Simulation summary

r²SCAN+rVV10 predicts that RuSi2 [No. 64] has a magnetization M of 0.00 Bohr magnetons per atom.
r²SCAN+rVV10 gives TlPa3O8 [No. 194] an E_form of -3.46 eV atom⁻¹.
r²SCAN gives Li4Sr4Sb3As [Pmc21] a V/N of 26.5 Å³ per atom.
HSE06 with spin-orbit coupling predicts that CdSiP2 [I-42d] has a theoretical energy band gap of 2.00 eV. When CdSiP2 (I-42d) is measured, the band gap is 2.2 eV (chalcopyrite, 298 K).
GGA-PBEsol gives Mg6B14O26(SO4) [No. 146] a bulk elastic modulus of 145 GPa.
r²SCAN predicts that Pa2CuAu3 [No. 69] has a bulk elastic modulus of 135 GPa.
HSE predicts that K27Li5Si32 [No. 146] has a V/N of 30.6 Å³ per atom.
PET-MAD corrected by r²SCAN, by classical dynamics predicts that La10Bi8O27 [P1] (element: O, temperature: 1200, vacancies: 2) has a log10 of the O tracer diffusion coefficient (or its upper bound) at 1200 K with 2% O vacancies, from MD with a DFT-corrected potential of -6.04 cm²/s and a log₁₀ σ_O (ionic, 1200 K, 2% of O sites vacant, value or upper limit) of -0.48 log₁₀ of S/cm.
r²SCAN gives Mn3SnSb2 [No. 194] a largest local moment of 3.92 μ_B, a magnetization of 0.98 T, an abs(P(EF)) of 26 % and an energetic preference for ferromagnetism over the lowest-lying alternative ordering of 46 meV per magnetic atom.
r²SCAN gives ZrVZn4 [No. 186] a V/N of 15.3 Å³ per atom.
r²SCAN gives TaNi13Pd2Al4 [No. 83] a theoretical energy band gap of 0.00 eV.
the RPA on two polymorphs (on r²SCAN's orbitals) gives VO2(IO3) [No. 7] an E_RPA − E_RPA(other polymorph) of 7 meV per atom.
r²SCAN gives Ba2Y2O5 [No. 55] a calculated density of 5.47 g/cm³ and an E_coh of 6.30 eV atom⁻¹.
r²SCAN+rVV10 predicts that the (112) surface of ZnIn2SnN4 [I-4] has a surface energy γ of 1.93 J/m².
r²SCAN gives the (102) LuZnAsO surface [No. 129] a VBM depth below vacuum of 3.91 eV.
r²SCAN gives the (100) HgZn2O3 surface [No. 43] a surface energy γ of 0.73 J/m².
r²SCAN predicts that CsLaAu2Bi2 [No. 194] has a shear elastic modulus of 17 GPa and an E of 44 GPa.
r²SCAN+rVV10 predicts that SnSi9 [No. 2] has a magnetization M of 0.00 Bohr magnetons per atom.
r²SCAN+rVV10 predicts that the H interstitial in AlSi2P [No. 160] has an effective volume of one added hydrogen atom of 6.3 Å3 and a difference in total cell magnetic moment (with minus without one interstitial H atom) of 0.00 μ_B.
r²SCAN+rVV10 predicts that SrLa2Y4NiBi5S2 [No. 160] has an E_form of -1.40 eV atom⁻¹.
HSE predicts that Y3BiS6 [No. 12] has a theoretical direct gap Eg^dir of 2.51 eV.
r²SCAN predicts that NiTl3 [No. 136] has a V/N of 23.7 Å³ per atom.
r²SCAN gives the (110) Ca2Pb2YInTe6 surface [No. 12] a surface energy γ of 0.34 J/m².
r²SCAN, with HSE06's ε∞ predicts that FeSi22O44(PO4) [No. 1] has an ε(0) of 4.6.